Calculated properties

At the MVS level, ruthenium incorporated on the tantalum sublattice in BaTa2O6 in P-31m (16.7% Ru doping) shows a total magnetization of the cell of 3.004 μB and a largest on-site spin moment of 2.200 μB.